DFT results

triclinic Zr$_{15}$SnO$_{32}$ in #1, (101)-oriented surface
functional: r2SCAN meta-GGA
surface energy: 1.42 J/m²